Formula & Symmetry & Method & Fraction of the positive contribution to thermal expansion canceled by modes with negative Grüneisen parameters at 300 K (PBEsol) [%] \\
\hline
Nd2Zr2O7 & Fd-3m & PBEsol & 0.00 \\